Calculated properties

LAK on r2SCAN geometries run on amorphous InGaZnO4 of low density (5.24 g/cm³), Ga atom (bonded to 5 O at 1.86 to 2.25 Å), defect-free, quenched sample 2 (remark: such values missed their lab check; a learned potential made the glass) finished: C_Q(⁷¹Ga) = -10.9 MHz